* Cr2MgO4 (I4_1/amd), neutral Va_Mg defect, periodic cell with 28 atoms: PBE+U net spin moment of the cell 0.002 μB, largest spin moment on one atom 2.951 μB
* C15b Ni4MgCa: PBE density of states within about 0.4 eV of the Fermi level 0.915 states/eV per atom